According to r2SCAN, Ti5Pt4NiGe5 (#160) has an E_f of -0.92 eV atom⁻¹. At the r2SCAN level, NiV2MoO6 (#146) (remark: not the ground state; doubtful: it includes the strain energy of another functional's geometry) shows an E_f of -2.12 eV atom⁻¹. According to r2SCAN, Ta5V3N8 (#38) has an E_f of -1.25 eV atom⁻¹. According to PBEsol, InGaAl2P4 (R3m) has an E_f of -0.42 eV atom⁻¹. According to r2SCAN, ScNiCuAl (#164) has an E_f of -0.52 eV atom⁻¹. According to rSCAN, FeTi2Ga2 (#127) (remark: doubtful: it includes the strain energy of another functional's geometry) has an E_f of -0.36 eV atom⁻¹. According to HSE06, MoTi4N5 (#139) has an E_f of -1.48 eV atom⁻¹. At the PBEsol level, Ta4SnC2As (#187) shows an E_f of -0.56 eV atom⁻¹. According to PBEsol, Cu2HgSnSSe3 (#38) has an E_f of -0.23 eV atom⁻¹. At the LAK level, Hf6TlGaN (#216) (remark: doubtful: it includes the strain energy of another functional's geometry) shows an E_f of -0.35 eV atom⁻¹. At the HSE06+D3(BJ) level, TaMo3Se6Te2 (#187) (remark: doubtful: it includes the strain energy of another functional's geometry) shows an E_f of -0.60 eV atom⁻¹. At the PBEsol level, K2CN2 (I4/mmm) shows an E_f of -0.49 eV atom⁻¹. According to r2SCAN, Rb2KHg3Bi2 (#166) has an E_f of -0.19 eV atom⁻¹. According to PBEsol, Ba2PtHgN (P4/mmm) has an E_f of -0.64 eV atom⁻¹. At the PBEsol level, MgLi2SiTe4 (#121) shows an E_f of -0.57 eV atom⁻¹. At the PBEsol level, La2Sc4P2S (#8) shows an E_f of -1.12 eV atom⁻¹.